RhZn2 (P4/mmm); the learned potential PET-MAD; MLIP energy of the lowest competing structure found relative to the crystal (both relaxed with the same MLIP) -75 meV/atom